Crystal & System & Theory & Remark & Thermochemical threshold energy at 0 K [eV] \\
\hline
gas-phase ion-pair formation e⁻ + SnMe2(NH2) → SnMe2⁺ + NH2⁻ + e⁻ & - & PBE0-D3(BJ)//ωB97X-D3(BJ) & not checked against measurements & 9.14 \\
the gas-phase dissociative ionization e⁻ + WCl(OH) → WCl + OH⁺ + 2 e⁻ & - & PBE0-D3(BJ)//ωB97X-D3(BJ) & not checked against measurements; a ground state's spin is unsure & 17.69 \\
the gas-phase dissociative ionization e⁻ + SF3 → SF2 + F⁺ + 2 e⁻ & - & PBE0-D3(BJ)//ωB97X-D3(BJ) & not checked against measurements & 20.03 \\
gas-phase dissociative ionization e⁻ + Ir(EtCp)(CO)2 → Ir(CO)2 + EtCp⁺ + 2 e⁻ & - & r²SCAN-D4//ωB97X-D3(BJ) & not checked against measurements; a ground state's spin is unsure & 11.84 \\
Ni(PH$_{3}$)⁻ formation through loss of neutral CO in DEA to gaseous Ni(CO)(PH$_{3}$) & - & r²SCAN-D4//ωB97X-D3(BJ) & not checked against measurements; the double hybrid and the other functionals disagree & 2.37 \\
gas-phase dissociative electron attachment e⁻ + Ta(NtBu)(NMe2)3 → Ta(NMe2)3⁻ + NtBu & - & PBE0-D3(BJ)//ωB97X-D3(BJ) & not checked against measurements & 6.17 \\
the gas-phase dissociative electron attachment e⁻ + OsO3F → OsO3 + F⁻ & - & B2GP-PLYP-D3(BJ)//ωB97X-D3(BJ) & not checked against measurements & -0.89 \\
gas-phase dissociative electron attachment e⁻ + Ni(MeCp)2 → Ni(MeCp)⁻ + MeCp & - & B2GP-PLYP-D3(BJ)//ωB97X-D3(BJ) & not checked against measurements; a ground state's spin is unsure & 2.35 \\
gas-phase dissociative ionization e⁻ + Ru(C6H6)(C4H6) → Ru(C6H6)⁺ + 1,3-C4H6 + 2 e⁻ & ligand: butadiene & ωB97M-V//ωB97X-D3(BJ) & not checked against measurements & 9.50 \\
gas-phase ion-pair formation e⁻ + InMe2(GeH3) → InMe(GeH3)⁺ + CH3⁻ + e⁻ & - & B2GP-PLYP-D3(BJ)//ωB97X-D3(BJ) & not checked against measurements & 8.50 \\
the gas-phase ion-pair formation e⁻ + InMe(nBu) → In(nBu)⁺ + CH3⁻ + e⁻ & - & ωB97M-V//ωB97X-D3(BJ) & not checked against measurements & 7.98 \\
the gas-phase ion-pair formation e⁻ + Ta(SH)2 → Ta(SH)⁺ + SH⁻ + e⁻ & - & PBE0-D3(BJ)//ωB97X-D3(BJ) & not checked against measurements; a ground state's spin is unsure & 8.83 \\
the gas-phase dissociative ionization e⁻ + SF5Br → SF4Br + F⁺ + 2 e⁻ & - & B2GP-PLYP-D3(BJ)//ωB97X-D3(BJ) & not checked against measurements; a species has a lower, rearranged form & 21.53 \\
e + PHF$_{2}$ → H + PF$_{2}$+ + 2e (dissociative ionization, gas phase) & - & PBE0-D3(BJ)//ωB97X-D3(BJ) & not checked against measurements & 12.02 \\
Cl⁻ + ZrFCl⁺ ion-pair channel of gas-phase ZrFCl$_{2}$ under electron impact & - & ωB97M-V//ωB97X-D3(BJ) & not checked against measurements & 8.92 \\
gas-phase dissociative ionization e⁻ + AlH(SiMe3) → Al(SiMe3) + H⁺ + 2 e⁻ & - & B2GP-PLYP-D3(BJ)//ωB97X-D3(BJ) & not checked against measurements & 15.86 \\
the gas-phase dissociative ionization e⁻ + tmeda → (CH3)2NCH2CH2⁺ (rearranged) + NMe2 + 2 e⁻ & parent molecule: tetramethylethylenediamine & CCSD(T)//ωB97X-D3(BJ) & - & 8.00 \\
gas-phase dissociative ionization e⁻ + SiI(NMe2)2 → SiI(NMe2) + NMe2⁺ + 2 e⁻ & - & B2GP-PLYP-D3(BJ)//ωB97X-D3(BJ) & not checked against measurements; a ground state's spin is unsure; the ion is taken intact, though it has a lower isomer & 10.87 \\
I⁻ + InCl$_{2}$⁺ ion-pair channel of gas-phase InCl$_{2}$I under electron impact & - & r²SCAN-D4//ωB97X-D3(BJ) & not checked against measurements & 7.79 \\
gas-phase dissociative ionization e⁻ + InMe2(SMe) → InMe(SMe)⁺ + CH3 + 2 e⁻ & - & CCSD(T)//ωB97X-D3(BJ) & not checked against measurements & 9.04 \\
the gas-phase dissociative electron attachment e⁻ + GaCl(NH2)2 → Ga(NH2)2 + Cl⁻ & - & CCSD(T)//ωB97X-D3(BJ) & not checked against measurements & 1.07 \\
gas-phase dissociative electron attachment e⁻ + HfCp2Me → HfCp2 + CH3⁻ & - & r²SCAN-D4//ωB97X-D3(BJ) & not checked against measurements; a ground state's spin is unsure & 3.12 \\
gas-phase dissociative electron attachment e⁻ + InH3(PMe3) → InH2(PMe3)⁻ + H & - & PBE0-D3(BJ)//ωB97X-D3(BJ) & not checked against measurements & 2.14 \\
the gas-phase dissociative ionization e⁻ + InCpCl2 → InCpCl + Cl⁺ + 2 e⁻ & - & ωB97M-V//ωB97X-D3(BJ) & not checked against measurements & 16.68 \\